[Boltzmann equation in r²SCAN+rVV10] Al8SiO14 in Pmc21: Wigner coherence term as a fraction of the total lattice thermal conductivity at 300 K (r2SCAN, Boltzmann transport) = 4.28 %, mean relative phonon linewidth at 300 K (BTE, r2SCAN) = 0.87 %
[r2SCAN meta-GGA] TiGa2 in I41/amd: heat of formation = -0.48 eV/atom
[r2SCAN meta-GGA] Ni3Sn-type Ti3In: cell volume per atom = 18.0 Å^3/atom
[r²SCAN+rVV10] (0 0 1) Ag2HgGeSe2S2 surface in C2: surface energy σ = 0.42 J/m²
[r2SCAN meta-GGA] Y2HgO4 in Fd-3m, (111) surface: surface energy σ = 1.04 J/m²
[r2SCAN meta-GGA] Fe2Pt in I41/amd, (001) surface: surface energy σ = 2.03 J/m²
[phonons alone in r²SCAN, at 300 K] Li3Ni7P4 (lithium nickel phosphide) in C2/m: electron MFP at 300 K from r²SCAN = 6.2 nm
[r2SCAN meta-GGA] Sm2Al3Ge4 (samarium aluminum germanide) in Cmce (remark: 4f levels left out): theoretical band-gap energy = 0.00 eV
[r2SCAN meta-GGA] Ca3IrO6 in R-3: phonon mean free path at 50% cumulative lattice thermal conductivity at 300 K (BTE, r2SCAN) = 68.3 nm, 4-phonon to total scattering rate ratio for heat-carrying modes (phonon BTE, r2SCAN, 300 K) = 3.0 %
[r2SCAN meta-GGA] Hf3ZnO (hafnium zinc oxide) in Cmcm, (1 3 0) surface: surface energy σ = 1.74 J/m²
[Boltzmann equation in the hybrid HSE06] MnZrO3 in R3c, temperature: 300: average phonon linewidth-to-frequency ratio at 300 K from the Boltzmann transport equation with HSE06 = 2.70 %, relative weight of the Wigner coherence term in κ_lat at 300 K (BTE with the HSE06 hybrid functional) = 7.00 %
[r²SCAN+rVV10] SiTeS in P21/c: total magnetic moment per atom = 0.00 μB per atom
[r2SCAN meta-GGA] W2N3 (ditungsten trinitride) in Cm: cell volume per atom = 10.9 Å^3/atom
[Boltzmann equation in r²SCAN+rVV10] MgCd2Se3 (magnesium cadmium selenide) in Imm2: Wigner coherence term as a fraction of the total lattice thermal conductivity at 300 K (r2SCAN, Boltzmann transport) = 1.63 %, κ_ph anisotropy ratio (max/min, 300 K, r2SCAN-BTE) = 1.35, r2SCAN BTE phonon thermal conductivity κ_ph in the direction of poorest heat conduction at 300 K = 4.18 W/m-K, r2SCAN+vdW average phonon linewidth-to-frequency ratio at 300 K = 1.8 %, κ_l,avg (300 K, phonon BTE, r2SCAN) = 4.94 W/m-K
[r2SCAN meta-GGA] Ta5N6 (tantalum nitride) in P63/mcm: shear modulus μ = 181 GPa, modulus of elasticity = 453 GPa
[r2SCAN meta-GGA] RePO5 in C2/c: total magnetic moment per atom = 0.00 μB per atom